DFT results

According to RPBE on rescaled rev-vdW-DF2 geometries, Zn in place of one Al atom 2.3 Å below the Al-terminated θ-CuAl2(001) surface (remark: the same calculation in rev-vdW-DF2 missed its lab check on pure metals; run without spin, though it may be magnetic) has a substitution energy (Zn taken from solid Zn, Al returned to solid Al) of 0.24 eV and a segregation energy (from the like site 4.7 Å deep, negative if this site is favored) of 0.00 eV.

According to LAK on r2SCAN geometries, an O atom (bonded to 1 In, 1 Ga and 2 Zn; 3.65 Å from the defect) at an O vacancy (charge 0; the missing O was bonded to 2 Ga and 1 Zn; nearest metals Ga at 1.3 Å, Ga at 1.3 Å, Zn at 3.0 Å, Zn at 3.0 Å and Zn at 3.5 Å) in amorphous phase of In-Ga-Zn-O with 1:3:6 cation stoichiometry (remark: such values missed their lab check; a learned potential made the glass; includes a lasting rearrangement of the glass; the sign means little, as η is near 1) has a quadrupole coupling C_Q of ¹⁷O of 2.16 MHz.

According to DFT-r2SCAN, layered hexagonal (held flat) Al0.75Sc0.25N with Y on 2.08% of the cation sites (stress-free, one quasi-random Al35Sc12YN48 cell) (remark: the same calculation in HSE06 missed its lab check) has a calculated band gap (counting any defect levels) of 2.18 eV.

At the harmonic transition-state theory on r2SCAN+rVV10//rev-vdW-DF2 level, scission of surface-bound CH2NH into surface-bound CH2 and NH on the Al/Sc termination of Al3Sc(111) (remark: the same calculation in rev-vdW-DF2 missed its lab check on barriers) shows a log10 of the forward rate constant in s⁻¹ (200 °C) of 2.5, a log10 of the forward rate constant in s⁻¹ (300 °C) of 4.4, a log10 of the forward rate constant in s⁻¹ (400 °C) of 5.8, a log10 of the backward rate constant in s⁻¹ (300 °C, per site at unit coverages) of -6.8 and a log10 of the reaction probability per collision from the gas (300 °C) of 0.0.

According to DFT-r2SCAN, an In atom (bonded to 6 O at 2.12 to 2.44 Å) in amorphous In-Ga-Zn oxide (In:Ga:Zn = 5:1:3) (defect-free, quenched sample 2) (remark: such values missed their lab check, which had only other elements; a learned potential made the glass) has a quadrupole coupling C_Q of ¹¹⁵In of -179 MHz and a field-gradient asymmetry η of 0.60.

At the scalar-relativistic PBE0 level, an isolated neutral Sc–Cs atom pair (lowest state found, impact parameter b = 0, vs. Ecm) (remark: not checked against measurements) shows a distance of closest approach (at 1 eV) of 2.446 Å, a distance of closest approach (at 3 eV) of 2.162 Å, a distance of closest approach (at 10 eV) of 1.832 Å, a distance of closest approach (at 30 eV) of 1.517 Å, a distance of closest approach (at 100 eV) of 1.167 Å and a distance of closest approach (at 300 eV) of 0.880 Å.

At the CCSD(T)//PBE0-D3(BJ) level, the gas-phase reaction Hf(NMe2)3(NEt2) → Hf(NHEt)(NMe2)3 + C2H4 (remark: not checked against measurements) shows an activation enthalpy at 298 K (one step) of 273.8 kJ/mol.

At the rev-vdW-DF2 with spin-orbit coupling level, 3-layer WS2 with AbA CaC AcA stacking (stacking written from the bottom layer up, anion sites capitalized) (remark: not checked against measurements) shows a valence band maximum relative to the vacuum above (at Γ) of -5.415 eV, a share of the valence band maximum on layer 1 from the bottom of 26 %, a share of the valence band maximum on layer 2 from the bottom of 56 %, a share of the valence band maximum on layer 3 from the bottom of 17 %, a conduction band minimum relative to the vacuum above (at 0.53 of the way from Γ to K) of -4.310 eV and a share of the conduction band minimum on layer 1 from the bottom of 23 %.